## SiCl4 adsorbed on hydroxylated MgO(111), with 13.1 bridging OH per nm², coverage 1.09 per nm², intact
rev-vdW-DF2//r2SCAN+rVV10 results
remark: not checked against measurements; a bond of the surface opens
E_slab+ads − E_slab − E_ads,free: -0.68 eV

## brookite TiO₂ with 2 Er substituting for Ti and 1 O vacancy per 8 formula units, lowest arrangement found, stress-free, space group P-1
r2SCAN+rVV10 results
remark: not checked against measurements; the brookite cell is partly reconstructed; the brookite cell's phonons weren't tested
min. lattice const.: 5.051 Å
intermediate lattice parameter: 5.222 Å
max(a, b, c): 10.171 Å
unit-cell volume per formula unit (V/Z): 33.18 Å^3
maximum deviation of the atoms from their ideal crystallographic positions: 1.12 Å

## bare, unpassivated (110) RuAl, surface Ru atom (bonded to 6 Al and 4 Ru, and to 2 C of the adsorbate; 0.2 Å above the adsorbate-free surface's top heavy atom) beside intact adsorbed NiCp2, coverage 1.00 per nm²
PBEsol ΔSCF on r2SCAN+rVV10 geometries results
remark: its lab check passed, but had no case like this; partly dissociated, with a bond stretched by over 18%
Ru 3d5/2 relative binding energy (substrate line set to zero): 0.26 eV

## rutile tin dioxide (P4₂/mnm, No. 136), interstitial B (Bᵢ) diffusion, path: the lowest for long-range travel along one line, charge +3
DFT-PBEsol results
remark: not checked against measurements
diffusion barrier: 0.98 eV
migration volume (positive if pressure raises the barrier): 1.1 Å^3
biaxial strain sensitivity of the activation energy for migration, (001) plane, tension positive: -60 meV/%
minimum strain derivative of the migration barrier over orientations, uniaxial stress along [100] (tensile strain positive): -45 meV/%
upper limit over orientations of the slope of hopping barrier versus tensile strain, uniaxial loading along [100]: 21 meV/%

## Si-N hydrolysis step in acidic wet etching of SiCN (modeled by the Si(OH)₃-NHSi(CH₃)₃ cluster) with aqueous H₃O⁺, 3 further explicit waters, etchant at 1 mol/L, associative path
ωB97M-V/SMD//B3LYP-D4 results
remark: this method missed its lab check; the change with temperature is unreliable; ωB97M-V's Si-N barriers are far below those from measured etch rates
Gibbs energy of activation at 80 °C taken as the largest increase from the reactants or any preceding minimum: 52.5 kJ/mol
log10 of the Eyring rate constant per bond (s⁻¹) at 80 °C and 1 M etchant: 5.1
Gibbs energy of activation at 160 °C taken as the largest increase from the reactants or any preceding minimum: 70.0 kJ/mol
log10 of the Eyring rate constant per bond (s⁻¹) at 160 °C and 1 M etchant: 4.5

## B-doped wurtzite Al₀.₇₅Sc₀.₂₅N with B on 8.33% of cation sites, stress-free, one quasi-random Al32Sc12B4N48 cell, single domain
DFT-PBEsol results
remark: the same calculation in r2SCAN+rVV10 missed its lab check
piezoelectric charge coefficient (d33): 17.8 pm/V
piezoelectric charge coefficient (d31): -6.5 pm/V
piezoelectric charge coefficient (d15): -2.8 pm/V
d33,f (clamped film, along c): 10.81 pm/V

## one additional Cl atom incorporated in an amorphous Ti₃₇Al₂₇C₃₆ matrix, mean over cells, no tunneling
r2SCAN + harmonic transition-state theory results
remark: not checked against measurements; a site's energy may be too low, if the glass itself settled; a most stable site has a host atom moved to another place, and a lower one may have been missed; mostly host atoms move at a saddle, so the prefactor is poor; for H in metallic glasses such barriers are mostly above the measured ones; a learned potential made the glass; may be off by several orders of magnitude
log10 of the diffusion coefficient in m²/s at 25 °C: -48.2
log10 of the diffusion coefficient in m²/s at 100 °C: -39.9
log10 of the diffusion coefficient in m²/s at 400 °C: -25.3

## clean copper (111) surface, reaction AlMe3 → AlMe2* + Me* (AlMe3 = trimethylaluminium) at a full inhibitor layer of butanethiol (bound by BuSH → C4H9S* + ½ H2; 6.1 per nm²), less one molecule per cell,, 1.48 nm² cell, gas at 10 Pa
transition-state theory on optB88-vdW//r2SCAN+rVV10 results
remark: not checked against measurements; from a constrained structure, not a true saddle; the top may be a constrained point on the way into the layer; with estimated vibrations
log10 k_fwd (k_fwd in s⁻¹, adsorbed reactant) at 250 °C: 6.0